Cu2CaGeSe4 (space group I-42m) was studied in DFT (PBEsol), where its θ_D from the mean sound velocity equals 164.9 K. Cs₄AuBr₃ (space group Cmmm) was studied in GAM, where its θ_D from the mean sound velocity equals 103.4 K. Within DFT (PBEsol), NaAuBaTe2 (space group P2/c) is found to have a θ_D from the mean sound velocity of 119.7 K. Ba2AsP7 (space group P1) was studied in DFT (PBEsol), where its θ_D from the mean sound velocity equals 200.1 K. Within DFT (PBEsol), In₃B₂As₅ (space group I-4m2) is found to have a θ_D from the mean sound velocity of 289.8 K. Within PET-OMAD-S (machine-learned potential), Ga3PAsN (space group Imm2) is found to have a θ_D from the mean sound velocity of 388.0 K. LaLuCu₂O₂Te₂ (space group P4mm) was studied in PBEsol+U, where its θ_D from the mean sound velocity equals 239.8 K. Within PET-OMAD-S (machine-learned potential), Ag₂Pd₂Al₃ (space group Imm2) is found to have a θ_D from the mean sound velocity of 269.0 K. SrCa₂MgO₄ (space group Cmmm) was studied in MACE-MPA-0 (machine-learned potential), where its θ_D from the mean sound velocity equals 561.5 K. Within DFT (PBEsol), MgSc₂O₄ (space group Imma) is found to have a θ_D from the mean sound velocity of 613.4 K. Within MACE-MPA-0 (machine-learned potential), In2SiGeO7 (space group Imma) is found to have a θ_D from the mean sound velocity of 538.2 K. Within PET-MAD-S 1.6 (machine-learned potential), Cu₂HgGeTe₃Se (space group Cm) is found to have a θ_D from the mean sound velocity of 196.2 K. Within DFT (PBEsol), La2AlSi (space group Pmc21) is found to have a θ_D from the mean sound velocity of 269.4 K. Cs₃KAu₂AsP (space group Pm) was studied in PET-MAD-S 1.6 (machine-learned potential), where its θ_D from the mean sound velocity equals 116.2 K. Within DFT (PBEsol), Ta7Cr (space group Cmmm) is found to have a θ_D from the mean sound velocity of 252.3 K. Within BEEF-vdW, ScZr₂Al (space group P4/mmm) is found to have a θ_D from the mean sound velocity of 331.1 K. Within DFT (r2SCAN), ordered Sc₀.₈In₀.₂N (space group I4/m) is found to have a θ_D from the mean sound velocity of 768.5 K. calcium metatantalate (CaTa₂O₆) (space group P-31m) was studied in DFT (PBEsol), where its θ_D from the mean sound velocity equals 387.0 K. Cs₄ZnP₂ (space group R-3m) was studied in DFT (PBEsol), where its θ_D from the mean sound velocity equals 128.5 K. RbKCa₂As₂ (space group P4mm) was studied in DFT (PBEsol), where its θ_D from the mean sound velocity equals 195.8 K. Within PET-MAD-S 1.6 (machine-learned potential), Pt2CuAl (space group Pmmm) is found to have a θ_D from the mean sound velocity of 322.8 K. W₂MoPt (space group P4/mmm) was studied in DFT (PBEsol), where its θ_D from the mean sound velocity equals 361.4 K. Within SevenNet-0 (machine-learned potential), Ga₄PAsSb₂ (space group Amm2) is found to have a θ_D from the mean sound velocity of 215.1 K. Within DFT (r2SCAN), KLaSrF₆ (space group P3) (remark: doubtful) is found to have a θ_D from the mean sound velocity of 353.2 K.